DFT results

We ran r2SCAN on Hf5Fe4Rh (P4/mmm, No. 123) and found that its mean Bader basin volume (Hf) is 13.9 Å³, its mean Bader basin volume (Fe) is 17.1 Å³ and its mean Bader basin volume (Rh) is 20.6 Å³.
When Ag3ZrCl2F6 (C2/m) is calculated with HSE06, the calculated gap of one spin is 4.27 eV.
When Sc4BiAsTe2 (P2/m, No. 10) is calculated with r2SCAN, the elastic constant (C46) is 16.0 GPa.
When RbLiMnBr4 (P21/m, No. 11) is calculated with r²SCAN+U+rVV10, the hole mass (along b) is 0.59 m_e and the hole mass (along a) is 6.8 m_e.
When Ta3Mn4Al (P4/mmm) is calculated with r2SCAN, the site moments (Al) is -0.11 μB.
When SbBO3 (Cc, No. 9) is calculated with r²SCAN+rVV10, the bulk modulus is 35 GPa.
When CaB6O10 (P21/c) is calculated with r2SCAN, the elastic constant (C46) is 21.0 GPa.
When Sr3Fe2TeO9 (P-3m1) is calculated with r²SCAN+U, the formation energy is -2.35 eV/atom.
When YMnAl5 (P4/mmm) is calculated with r2SCAN, the plasma frequency is 3.54 eV, the rms Fermi velocity is 4.55 ×10⁵ m/s, the resistivity times mean free path is 19.1 ×10⁻¹⁶ Ω m², the lowest plasma frequency is 3.38 eV, the highest plasma frequency is 3.83 eV and the resistivity times mean free path along best axis is 16.0 ×10⁻¹⁶ Ω m².
We ran r²SCAN+U on SrCoGe2O6 (C2/c) and found that its electron effective mass is 0.40 m_e.
When CaTi2Ir3 (P4/mmm, No. 123) is calculated with r2SCAN, the mean Bader basin volume (Ca) is 12.7 Å³, the mean Bader basin volume (Ti) is 8.6 Å³ and the mean Bader basin volume (Ir) is 23.2 Å³.
We ran r2SCAN on Ho5In3 (I4/mcm) and found that its plasma frequency is 2.36 eV, its rms Fermi velocity is 2.90 ×10⁵ m/s, its resistivity times mean free path is 27.7 ×10⁻¹⁶ Ω m², its lowest plasma frequency is 1.80 eV, its highest plasma frequency is 3.21 eV and its resistivity times mean free path along best axis is 15.9 ×10⁻¹⁶ Ω m².
When ScHfFeRh (P4mm) is calculated with r2SCAN, the magnetic moment is 0.00 μB/atom.
We ran r²SCAN+U shifted to the HSE06 gap on Sr2GdWO6 (C2/m, No. 12) and found that its calculated onset above band gap is 1.44 eV, its onset of direct absorption at 10 per μm is 3.99 eV, its direct absorption at 589 nm is 0.33 per μm and its efficiency of an ideal solar cell 0.5 μm thick by direct absorption is 9.2 %.
When ScTe5 (Cmcm, No. 63) is calculated with r²SCAN+rVV10, the bulk modulus is 24 GPa.
When Sc2Pd2Sn (R-3m) is calculated with r2SCAN, the electrons per atom (filled shells, Sn 5p) is 3.3 and the band centre from the Fermi level (filled shells, Sn 5p) is -3.08 eV.